Calculated properties

DFT-LDA gives a neutral selenium vacancy (V_Se) (site 2 of 2) in monoclinic Y₆SiAs₂Se₃ in C2/m (supercell of 36 atoms) a D(E) averaged from about 0.4 eV below to about 0.4 eV above EF of 0.320 states/eV per atom.
rMS-RPBEl gives In3Se4 in R-3m a D(E) averaged from about 0.4 eV below to about 0.4 eV above EF of 0.196 states/eV per atom.
hybrid DFT (HSE06) predicts that a neutral platinum vacancy (V_Pt) in cubic PdPtZr₆ in Pm3̄ (supercell of 32 atoms) has a D(E) averaged from about 0.4 eV below to about 0.4 eV above EF of 0.864 states/eV per atom.
DFT (r2SCAN) predicts that hexagonal SnTaSe₂ in P6̄m2 has a D(E) averaged from about 0.4 eV below to about 0.4 eV above EF of 0.381 states/eV per atom.
DFT (r2SCAN) predicts that neutral boron in an interstitial position (Bᵢ) in orthorhombic ZnPtSc in Cmcm (supercell of 36 atoms) has a D(E) averaged from about 0.4 eV below to about 0.4 eV above EF of 0.465 states/eV per atom.
DFT (PBEsol) predicts that platinum on the rhodium site (Pt_Rh) in orthorhombic Cu₅Pd₂Rh in Fmmm (site fraction 1/4) has a D(E) averaged from about 0.4 eV below to about 0.4 eV above EF of 0.892 states/eV per atom.
DFT (PBEsol) predicts that rhombohedral Ru₃BiO₆ in R3 has a D(E) averaged from about 0.4 eV below to about 0.4 eV above EF of 0.645 states/eV per atom.
r2SCAN-L gives trigonal Zr₆CN in P3̄1c a D(E) averaged from about 0.4 eV below to about 0.4 eV above EF of 0.882 states/eV per atom.
OFR2 gives a neutral O interstitial in SrW4O12 in Im-3m (34-atom cell) a D(E) averaged from about 0.4 eV below to about 0.4 eV above EF of 0.370 states/eV per atom.
DFT (PBEsol) gives monoclinic ordered Sn₀.₅Ge₀.₄Si₀.₁ in C2 (remark: doubtful: it relaxed to a cell whose proportions differ from the given one's by over 8%) a D(E) averaged from about 0.4 eV below to about 0.4 eV above EF of 0.113 states/eV per atom.
r2SCAN+rVV10 gives hexagonal Mn3Ge in P63/mmc a D(E) averaged from about 0.4 eV below to about 0.4 eV above EF of 0.629 states/eV per atom, a spin polarization near the Fermi level of -23.02 % and a max. atomic spin moment ms of 3.391 μ_B. Measurements on it find an ordered moment of 2.4 μB (D0_19, for Mn, 77 K, composition Mn3.4Ge).
r2SCAN+rVV10 gives Hf substituting for Ru in Ru2B3 in P63/mmc (1 in 16) a D(E) averaged from about 0.4 eV below to about 0.4 eV above EF of 0.223 states/eV per atom.
DFT (PBEsol) gives iron on the manganese site (Fe_Mn) in rhombohedral Al₄Co₂Mn in R3̄m (site fraction 1/6) a D(E) averaged from about 0.4 eV below to about 0.4 eV above EF of 0.547 states/eV per atom, a spin polarization near the Fermi level of 6.49 %, a cell spin magnetic moment of 1.366 μ_B and a max. atomic spin moment ms of 2.664 μ_B.
DFT (r2SCAN) predicts that neutral nitrogen in an interstitial position (Nᵢ) in AlB2-type VB₂ in P6/mmm (supercell of 24 atoms) has a D(E) averaged from about 0.4 eV below to about 0.4 eV above EF of 0.377 states/eV per atom.
DFT (r2SCAN) gives neutral zinc on the hafnium site (Zn_Hf) in tetragonal Zn₂Co₂Ir₂TiHf in P4̄m2 (supercell of 32 atoms) (remark: doubtful: the average over energy may be far from the value at the Fermi level itself, and can even change the other way) a D(E) averaged from about 0.4 eV below to about 0.4 eV above EF of 0.304 states/eV per atom.
r2SCAN+SOC gives gold on the iridium site (Au_Ir) in orthorhombic IrTiSi in Pnma (site fraction 1/8) a D(E) averaged from about 0.4 eV below to about 0.4 eV above EF of 0.601 states/eV per atom.
hybrid DFT (HSE06) predicts that antimony on the germanium site (Sb_Ge) (9-fold site) in orthorhombic Co₂FeGe₂ in Pmma (25% Sb substitution) has a D(E) averaged from about 0.4 eV below to about 0.4 eV above EF of 0.236 states/eV per atom, a spin polarization near the Fermi level of 28.69 %, a cell spin magnetic moment of 12.77 μ_B and a max. atomic spin moment ms of 3.248 μ_B.
DFT (r2SCAN) gives a neutral In vacancy in HfAuIn in I4/mmm (30-atom cell) a D(E) averaged from about 0.4 eV below to about 0.4 eV above EF of 0.400 states/eV per atom.
DFT (PBEsol) gives aluminum on the nickel site (Al_Ni) in rhombohedral Ni₃C (4.17% Al substitution) a D(E) averaged from about 0.4 eV below to about 0.4 eV above EF of 0.562 states/eV per atom.
DFT (r2SCAN) gives orthorhombic Sn₂InAu₄ in Pbam (remark: doubtful) a D(E) averaged from about 0.4 eV below to about 0.4 eV above EF of 0.292 states/eV per atom.
hybrid DFT (HSE06) gives Si4C3Ge in Pmn21 a D(E) averaged from about 0.4 eV below to about 0.4 eV above EF of 0.102 states/eV per atom.
HSE03 gives W substituting for Ta in TaMnGe in P-62m (1 in 9) a D(E) averaged from about 0.4 eV below to about 0.4 eV above EF of 0.414 states/eV per atom, a spin polarization near the Fermi level of 27.15 %, a cell spin magnetic moment of 29.12 μ_B and a max. atomic spin moment ms of 3.599 μ_B.
DFT (PBEsol) gives platinum on the rhodium site (Pt_Rh) in cubic RhCa₂ in Fm3̄m (site fraction 1/16) a D(E) averaged from about 0.4 eV below to about 0.4 eV above EF of 0.614 states/eV per atom.
r2SCAN+SOC predicts that In substituting for Hf in Hf3Zn3N in Fd-3m (1 in 12) has a D(E) averaged from about 0.4 eV below to about 0.4 eV above EF of 0.514 states/eV per atom.